crystal & space group & system & theory & remark & result & experimental value \\
\hline
Zn2Hg3STe4 & Cm & - & PBEsol & - & formation energy per atom -0.26 eV atom⁻¹ & - \\
wurtzite BeTe & - & -1.2% biaxial strain in the (0001) plane & N12-SX & - & calculated minimum direct band gap 3.655 eV & unstrained BeTe (F-43m): smallest direct gap 4.1 eV (298 K) \\
Si4C3Ge & Pmm2 & +1% biaxial strain in the (001) plane & PET-MAD-S 1.6 (machine-learned potential) & - & V/N 12.5 Å^3/atom & - \\
GaCr & P213 & - & HSE06 & not the ground state; doubtful; without LO-TO splitting & highest optical phonon frequency at Γ 322 cm-1 & - \\